Calculated properties

| formula | symmetry | case | functional | Fermi surface complexity factor at a hole concentration of 10¹⁹ cm⁻³ and 300 K | p-type power factor maximised over carrier concentration at 300 K for a 10 fs scattering time [μW/(cm K²)] | best-axis power factor S²σ at optimal hole doping at 300 K for a relaxation time of 10 fs [μW/(cm K²)] | thermoelectric power factor (PF) anisotropy ratio, best/worst axis, with hole doping optimised for the best axis (T = 300 K) |
|---|---|---|---|---|---|---|---|
| trigonal SrAlGeH | P3m1, trigonal | temperature: 300, doping: 19 | DFT (r2SCAN) | 1.6 | 7.9 | 10.6 | 3.9 |